Calculated properties

## wurtzite aluminum nitride [P6$_{3}$mc], Tc$_{\mathrm{Al}}$, charge +2, spin 1, about C3v symmetry, nucleus: Al with 4 N at 1.86 to 1.97 Å, 3.07 Å from the atom with the most spin, mean of 3 alike
r²SCAN on HSE06 geometries results
remark: the isotropic part lacks core polarization
a$_{iso}$(²⁷Al): 13.2 MHz
²⁷Al anisotropic hyperfine constant b (A∥ = a + 2b): 1.50 MHz

## ZrSi2 [Cmcm], In migration by the vacancy mechanism, on Si's site, paired with a vacancy of Si, axes c < a < b
RPBE on r²SCAN geometries results
remark: the same calculation in r2SCAN missed its lab check
Q at fixed vacancy concentration: 1.03 eV